r²SCAN+rVV10 predicts that a shorted capacitor of polar (Pca21) Hf0.5Zr0.5O2 (001) on Ti-ended TiN(111) and under Ta(110) (8 cation planes thick, ordered alloy, rock-salt TiN and bcc Ta strained to fit the film, abrupt single-domain model, polarization counted from cubic fluorite, polarized away from the top interface, at the interface that the polarization points toward) (remark: not checked against measurements; the film became distorted at an interface; the film reconstructed here) has an area-normalised count of contacts from film zirconium to electrode titanium of 13.9 per nm², a minimum distance between Zr in the film and Ti in the electrode of 2.88 angstrom and a ⟨d⟩ of Zr(film)–Ti(electrode) contacts of 3.37 angstrom.